Computed values

Task: estimate the ωB97X-D3(BJ) result for gaseous InMe2(tBu)⁺ (doublet, cation of: (tert-butyl)dimethylindium).
Answer: In partial atomic charge (Hirshfeld) 0.74 e, Hirshfeld charge per methyl ligand -0.04 e, Hirshfeld charge on the tert-butyl group 0.34 e, Hirshfeld spin density on In 0.14, Hirshfeld Nα − Nβ for each methyl ligand 0.04 and Hirshfeld spin population on the tert-butyl ligand 0.79

Q: What does LAK on r2SCAN geometries give for an O atom (bonded to 3 In and 1 Zn at 2.09 to 2.40 Å) in amorphous 4:1:1 indium-gallium-zinc oxide (defect-free, quenched sample 2) (remark: such values missed their lab check; a learned potential made the glass)?
A: The ¹⁷O NMR quadrupolar coupling parameter C_Q is 2.96 MHz.

Q: What does ωB97M-V//ωB97X-D3(BJ) give for the gas-phase dissociation SiF(NMe2)2⁻ → Si(NMe2)2 + F⁻ (remark: not checked against measurements)?
A: The fragmentation energy at 0 K is 2.63 eV.

Task: estimate the ωB97M-V//ωB97X-D3(BJ) result for the gas-phase dissociation MoMe(CO)2⁺ → Mo(CO)2⁺ + CH3 (remark: not checked against measurements).
Answer: fragmentation energy at 0 K 2.23 eV